Calculated properties

At the r2SCAN+rVV10 level, a (131) slab of Cs6SBr [C2/m] shows a work function φ of 1.82 eV. According to r2SCAN+rVV10, Ag2CdGa12Te20 [R3] has an average volume per atom of 31.2 A^3/atom. At the phonons alone in r2SCAN, at 300 K level, V2Zr2C3 [C2/m] shows a r2SCAN electron mean free path at 300 K, including any spin-orbit correction of 7.2 nm and a phonon contribution to the electrical resistivity at 300 K at the r2SCAN level, with any spin-orbit coupling (SOC) correction included of 37.23 μΩ-cm. According to r2SCAN, Sc7Ni2MgON7H2 [Pmmm] has a crystal density of 4.58 g cm⁻³, a ΔE vs. competing phases of 63 meV atom⁻¹, an E_coh of 5.77 eV/atom and a density of states at the Fermi level of 0.09 per eV per atom.